Calculated properties

1. Hf2HgZnO6 (space group R-3, rhombohedral), 2 + 2 superlattice: DFT-PBEsol hole mass (harmonic mean over directions) 2.144 m_e